Task: estimate the GGA-PBEsol result for Co substituting for Pd in PtPd3In4 (R3) (1 in 12).
Answer: ΔE_sub 1.76 eV